Calculated properties

Formula, Symmetry, System, Method, Remark, Result
gas-phase reaction Ga(hfac)3 → Ga(hfac)2 + hfac, -, hfac: hexafluoroacetylacetonato, a collision-limit estimate on PBE0-D3(BJ), not checked against measurements, log10 of an upper bound on the high-pressure rate constant in s⁻¹ (200 °C) -19.7; log10 of an upper bound on the high-pressure rate constant in s⁻¹ (300 °C) -12.4; log10 of an upper bound on the high-pressure rate constant in s⁻¹ (400 °C) -7.4
bare Cu(111), -, "tetrakis(ethylmethylamido)hafnium adsorbed on a full inhibitor layer of butanethiol (bound by BuSH → C4H9S* + ½ H2; 6.1 per nm²), less one molecule per cell,, 1.48 nm² cell", r²SCAN+rVV10, not checked against measurements, molecular adsorption energy (negative if bound) -0.68 eV
O(2×2)/Ru(0001) surface with hcp-site O at 1/4 ML coverage, -, "C atom (bonded to 2 H and 2 C; one of 2 alike) of intact adsorbed BuNH2, θ = 0.99 nm⁻²", r²SCAN ΔSCF on r²SCAN+rVV10 geometries, not checked against measurements; the hole is probably overscreened in this small cell, "core-level C 1s binding-energy shift (relative to C bonded to 2 H and 2 C in gaseous BuNH2, 1.52 and 1.52 Å from its heavy neighbours, after adding the adsorbate-free surface's work function) -0.51 eV; final-state (screening) part of the C 1s shift (relative to C bonded to 2 H and 2 C in gaseous BuNH2, 1.52 and 1.52 Å from its heavy neighbours, after adding the adsorbate-free surface's work function) -1.48 eV"
amorphous InGaZnO4 (cooled at 270 K/ps), -, -, DFT-r2SCAN, a learned potential made the glass, share of linked metal-oxygen polyhedra that share a corner 80 %; share of linked metal-oxygen polyhedra that share an edge 20 %; share of linked metal-oxygen polyhedra that share a face 0 %
Al3 N4 Y1, "Cm, no. 8", "W dopant on an Y site, atomically ordered alloy", r²SCAN with HSE06 band edges, an unsure finite-size correction, zero phonon line (electron capture at charge +3) 2.05 eV; relaxation energy (electron capture at charge +3) 0.66 eV; mean phonon energy (electron capture at charge +3) 95 meV; lower bound on the Huang Rhys factor (electron capture at charge +3) 6.9; classical barrier to nonradiative capture (electron capture at charge +3) 0.72 eV; emission width at 300 K (electron capture at charge +3) 0.61 eV
V_O–F complex near the Si(001)/HfO₂ interface, -, "0.3 Å into the amorphous HfO2 from interface 1, the upper (001) face of Si against HfO2", DFT-HSE06, one site in one model; the defect moves or rebonds away from this site; a nearby site is lower; not checked against measurements, binding energy (positive if bound) relative to a free F atom (charge 0 before and after) 4.04 eV; binding energy (positive if bound) relative to a free F atom (Fermi level at the VBM of Si) 5.65 eV; binding energy (positive if bound) relative to a free F atom (Fermi level at mid-gap of Si) 5.09 eV; binding energy (positive if bound) relative to a free F atom (Fermi level at the CBM of Si) 4.53 eV
non-crystalline SiO₂ with 4.1 surface OH groups per square nanometer, -, "reaction O-H* + MoCl5 → O-MoCl4* + HCl at a full inhibitor layer of tris(dimethylamino)(methyl)silane (bound by SiMe(NMe2)3 + H* → SiC5H15N2* + C2H7N; 1.4 per nm²), less one molecule per cell,, 10 Pa gas pressure, 1.45 nm² cell", transition-state theory on optB88-vdW//r²SCAN+rVV10, not checked against measurements; one patch of a glass that a learned potential made; the slab has a lower form; with estimated vibrations, "log10 of the net rate per site in s⁻¹, ignoring competing reactions (250 °C) 4.1; log10 of the net rate per site in s⁻¹, ignoring competing reactions (400 °C) 3.8; log10 of the net rate per site in s⁻¹, ignoring competing reactions (550 °C) 3.1"
otherwise H-covered Si(110), -, "band of the Si-H stretch of SiH bonded to three Si (mixed with the Ge-H stretch of GeH3 bonded to Si; 2 modes per cell) at the reacting site before the step GeH3* → GeH* + H2(g) (at two bonded surface atoms (Si-GeH3 and Si-H)), 1.3 nm² cell", r²SCAN+rVV10, -, harmonic wavenumber of the band's lowest mode 2155 cm-1; harmonic wavenumber of the band's highest mode 2163 cm-1
gaseous TiF4(PH3), -, -, PBE0-D3(BJ), -, shortest Ti-F distance (centre to ligand) 1.748 Å; longest Ti-F distance (centre to ligand) 1.758 Å; Ti-P distance (centre to ligand) 2.892 Å; intrinsic atomic orbital charge on the central Ti 1.72 e; Bader charge on the central Ti 2.46 e
hafnium zirconate, "Pc, no. 7", "F dopant on an O site complexed with a Si dopant on a Hf site, ordered phase of the alloy, minimum-energy defect configuration at each q", DD-r²SCAN, not checked against measurements, "relaxation volume (charge -1, Fermi level at the valence band top) 7.1 Å³; relaxation volume (charge -1, Fermi level at the conduction band bottom) 4.9 Å³; slope of the formation energy with tensile biaxial strain in the (001) plane (charge -1, Fermi level at the valence band top) -248 meV/%; slope of the formation energy with tensile strain under uniaxial stress along [100] (charge -1, Fermi level at the valence band top) -76 meV/%"
"Cu(111) (bare) vs. AlN(0001) (top Al atoms: 75% NH₂, 25% NH₃)", -, "initial uptake of HfCl4 after the inhibitor acetylacetone (enol) (100 Pa; a layer with a one-molecule gap in each cell wherever it stays), under 10 Pa of precursor", transition-state theory on rev-vdW-DF2//r²SCAN+rVV10 (no better than guessing on published processes), "this method missed its lab check on sticking probabilities; first steps on ideal surfaces, not a film's selectivity; the limits are for a further step that takes 1 s or no time; this approach missed its lab check on selectivity; uptake on Cu(111) may be too high", lower limit of log10 of the uptake rate on Cu(111) over that on AlN (150 °C) -8.0; lower limit of log10 of the uptake rate on Cu(111) over that on AlN (250 °C) -8.6; lower limit of log10 of the uptake rate on Cu(111) over that on AlN (350 °C) -8.9; upper limit of log10 of the uptake rate on Cu(111) over that on AlN (150 °C) 0.8; upper limit of log10 of the uptake rate on Cu(111) over that on AlN (250 °C) 1.6; upper limit of log10 of the uptake rate on Cu(111) over that on AlN (350 °C) 2.1
In_Mo defect 2.4 Å beneath the Si-terminated (110) surface of Mo₃Si, -, -, BEEF-vdW on rescaled rev-vdW-DF2 geometries, the same calculation in rev-vdW-DF2 missed its lab check on pure metals, "substitution energy (In taken from gaseous InH3 minus 3/2 H2, Mo returned to solid Mo) 0.84 eV; segregation energy (from the like site 4.1 Å deep, negative if this site is favored) -0.10 eV"
BF₃ adsorbed on the clean Ni(111) surface, -, "adsorbed without dissociation, 1.20/nm²", r²SCAN+rVV10, -, deformation energy of the surface 0.00 eV; deformation energy of the adsorbate 0.01 eV; interaction energy of the deformed adsorbate and surface -0.32 eV; nonlocal dispersion term of the adsorption energy -0.19 eV; zero-point energy change on adsorption 0.00 eV; highest harmonic wavenumber of the adsorbate 1421 cm-1
pristine W(110), -, "reaction [C3H7O]* + Hf(NMe2)4 → NMe2* + [C3H7O]Hf(NMe2)3 (Hf(NMe2)4 = tetrakis(dimethylamido)hafnium) at a full inhibitor layer of isopropanol (bound by iPrOH → C3H7O* + ½ H2; 4.0 per nm²), 10 Pa gas pressure, 1.48 nm² cell", transition-state theory on r²SCAN+rVV10, "not checked against measurements; a structure isn't fully relaxed; from a constrained structure, not a true saddle; includes a rearrangement of the surface; the top may be a constrained point on the way into the layer; with estimated vibrations", log10 of the prefactor of the reaction from the adsorbed state in s⁻¹ (250 °C) 8.5; log10 of the rate constant of the reaction from the adsorbed state in s⁻¹ (250 °C) -14.5
single W atom on unsupported 1H-phase MoSe₂ monolayer with one substitutional O at an upper-face Se site, -, -, rev-vdW-DF2 on r²SCAN+rVV10 geometries, "not checked against measurements; the top is a crossing of two electronic states; a trap on the path costs more to leave; from below, a trap on the path costs more to leave", barrier to pass through the sheet from where it lands (from above) 0.91 eV
gas-phase reaction CH3CHCHCCH → CH3CCCCH + H2, -, -, CCSD(T)//PBE0-D3(BJ), not checked against measurements, reaction enthalpy at 298 K 161.4 kJ/mol
"initially bare TiN(100), after replacing 5.6 N per nm² by 3 Cl each", -, "removal of one surface atom as TiCl4(g), 0.71 nm² slab cell", r²SCAN+rVV10, "not checked against measurements; a rebuilt layer, which a real surface needn't reach; an upper bound", "removal energy (at the easiest site found, with any ligands taken from the surface) 2.65 eV"
interstitial H near the SiO₂/4H-SiC interfaces on both polar faces, -, "4.6 Å into the 4H-SiC from interface 1, the Si face, (0001), of 4H-SiC against SiO2, bonded to 1 C + 1 Si at charge +1, bonded to 3 Si at charge -1", DFT-HSE06, one site in one model; its depth differs with its charge; this method missed its lab check, effective correlation energy U (charge 0) -1.10 eV
a-In-Zn-O (In:Zn = 1:1) containing an H_i defect, -, "defect charge state 0, H forming bonds of 1.70 Å with Zn and of 2.07 and 2.43 Å with In, minimum H–O separation 2.40 Å", DFT-r2SCAN, a learned potential made the glass, Bader charge of H -0.26 e
amorphous In-Ga mixed oxide with a molar In-to-Ga ratio of 3:1, -, "O atom (bonded to 3 In and 1 Ga; to 2 In and 1 Ga without the defect; 2.67 Å from the defect) at interstitial H (charge -1; as H on metal; nearest metals Ga at 1.5 Å, In at 2.3 Å, In at 2.5 Å, In at 3.3 Å and Ga at 3.4 Å)", LAK on r²SCAN geometries, such values missed their lab check; a learned potential made the glass; usually not the lowest form at this charge; includes a lasting rearrangement of the glass, quadrupole coupling C_Q of ¹⁷O -3.46 MHz
an isolated pair of neutral As and Ru atoms, -, "lowest electronic state found, classical scattering by the repulsive part of the potential, Ru striking As at rest, by laboratory energy", scalar-relativistic r²SCAN, not checked against measurements, nuclear stopping cross section (at 235 eV) 503 eV Å²; nuclear stopping cross section (at 705 eV) 973 eV Å²; nuclear stopping cross section (at 2349 eV) 1750 eV Å²; nuclear stopping cross section (at 7047 eV) 2810 eV Å²
Si–H bond cleavage in SiHF₂-H by OH⁻ in aqueous solution, -, "extra explicit waters: 3, etchant: 1 M, mechanism: associative", DLPNO-CCSD(T)/CBS//B3LYP-D4 plus ωB97M-V/SMD solvation, "this method missed its lab check; no saddle was found, so a constrained structure stands in for it", "Gibbs energy of the first transition state relative to the separated reactants (Si-O forms and H transfer, 25 °C) 33.6 kJ/mol; Gibbs energy of the third transition state relative to the separated reactants (Si-O forms and H transfer, 25 °C) 20.6 kJ/mol"
bare AlN(10-10), -, "O atom (in ClMoO2; bonded to Mo) of the adsorbed product of the step MoO2Cl2 → MoO2Cl* + Cl*, coverage 1.08 per nm²", r²SCAN on r²SCAN+rVV10 geometries, the product may have lower forms, "Bader charge of O (ground state) -0.76 e; Bader charge of O (with the core hole, counting its charge) -0.51 e; adsorbate's gain of Bader electrons with the core hole (which overstates the charge transfer) 0.37"
an interstitial O2 molecule in amorphous In-Ga oxide (In:Ga = 1:1), -, "at a site beside a void where it rests at charge 0 as a triplet O2 molecule, with O bonded to no metal, and O bonded to no metal", DFT-HSE06, "a learned potential made the glass; not checked against measurements, and a related check on crystals missed; one site in one model", transition level below conduction band (0/-2) 0.79 eV; transition level below conduction band (0/-1) 0.91 eV; transition level below conduction band (-1/-2) 0.66 eV
aqueous Si-Ge scission with F⁻ as the etching species (SiH₂(GeH₃)-GeH₃ cluster for SiGe), -, "extra explicit waters: 3, etchant: 1 M, mechanism: associative", ωB97M-V/C-PCM//B3LYP-D4, "this method missed its lab check; no saddle was found, so a constrained structure stands in for it", "Gibbs energy of the second transition state relative to the separated reactants (Si-Ge breaks, 25 °C) 68.1 kJ/mol; Gibbs energy of the third transition state relative to the separated reactants (Si-O forms, 25 °C) 67.8 kJ/mol"
O vacancy near the amorphous SiO₂/amorphous InGaZnO₄ interface (model 2), -, "1.8 Å into the amorphous SiO2 from interface 1, total charge 0, reaction: Si-Si + HCl → Si-Cl + H-Si", r²SCAN + harmonic transition-state theory, "one path at one site in one model; may include a change elsewhere in the stack; only H's modes are counted, with one too many at the saddle; no tunnelling; not checked against measurements", "kinetic isotope effect on the forward rate, hydrogen over deuterium (at 125 °C) 1.7; kinetic isotope effect on the forward rate, hydrogen over deuterium (at 400 °C) 1.3; kinetic isotope effect on the reverse rate, hydrogen over deuterium (at 125 °C) 2.3; kinetic isotope effect on the reverse rate, hydrogen over deuterium (at 400 °C) 1.5"
gas-phase reaction YCl2(NHMe) → YCl2 + NHMe, -, -, PBE0-D3(BJ), -, Y-N distance to the leaving ligand in the reactant 2.091 Å; total Wiberg-Mayer bond order to the leaving ligand 1.06; relaxed force constant of the bond that breaks 270 N/m; Bader charge on the leaving ligand in the reactant -0.62 e; electronic dissociation energy to unrelaxed fragments 392 kJ/mol
otherwise H-terminated Al₀.₂₅Ga₀.₇₅N(0001), -, "reaction NH2* + H* → NH3(g) (recombinative desorption) at two neighbouring top atoms (Ga-NH2 and Ga-H), θ_H = 0.75 ML, cell area 1.04 nm²", ωB97M-V//r²SCAN+rVV10, not checked against measurements; one random arrangement of the alloy; the surface rearranged as it relaxed, "reaction energy (to the separated products) 3.15 eV; reaction energy (to the adsorbed products, before desorption) 1.16 eV; desorption energy of the gaseous product 1.99 eV"
dipolar dissociation (DD) channel e⁻ + RuF₂(NH₂) → F⁻ + [RuF(NH₂)]⁺ + e⁻ (gas phase), -, -, B2GP-PLYP-D3(BJ)//ωB97X-D3(BJ), not checked against measurements; a ground state's spin is unsure; spin-contaminated, thermochemical threshold energy at 0 K 9.45 eV
Ti on P's site in free-standing monolayer phosphorene, -, -, DFT-HSE06, not checked against measurements, formation energy when neutral (from hcp Ti and black P) -0.06 eV; formation energy when neutral (with P from the monolayer itself and the rest from the elements) -0.05 eV
gaseous diethylzinc (ZnEt2), -, "C atom (bonded to 3 H and C; one of 2 alike), isolated molecule", PBEsol ΔSCF on r²SCAN+rVV10 geometries, "its lab check passed, but lacked some of these elements", "core-level C 1s binding energy (from the vacuum level, calibrated to one measured line) 290.41 eV; core-level C 1s binding-energy shift (relative to C bonded to 4 H in gaseous CH4) -0.43 eV"
organosilicate glass (SiCOH) with one methyl group to three Si (modelled as Si30C10O55H30), -, "reaction Si-O + H2 → Si-H + H-O of one molecule with one Si-O bond, at one 1.6 Å bond picked as typical, with the attacked Si bonded to 4 O, and the leaving O to 2 Si at an angle of 164° to the bond", r²SCAN on r²SCAN+rVV10 geometries, "barely checked against measurements; the glass is a bond-switching model; probably about 0.2 eV too low, to judge by coupled cluster on molecules", transition-state energy (relative to the free gas and the empty glass) 2.78 eV; activation barrier (from the molecule's lowest state beside the bond) 2.76 eV